Formula	Case	Theory	Remark	Adsorption energy ΔE_ads (exothermic negative) [eV]
MoCl5 adsorbed on Si-terminated Mo3Si(110) precovered with 5.9 CH3 per nm²	1.35 nm² cell	r2SCAN+rVV10//rev-vdW-DF2	the same calculation in rev-vdW-DF2 missed its lab check on clean surfaces; the layer rearranges into a higher form than its reference, and a lower one may exist	-2.71